First-principles data

tetragonal KRa2Cr2F11 [I4/mmm, #139]; r²SCAN+U; m* of holes parallel to the (001) plane: 37 m_0
orthorhombic AlCrSe3 [Pnma, #62]; DFT-r2SCAN; hole effective mass along [010]: 2.8 m_0; hole effective mass along the a axis: 7.1 m_0; mh* along c: 9.2 m_0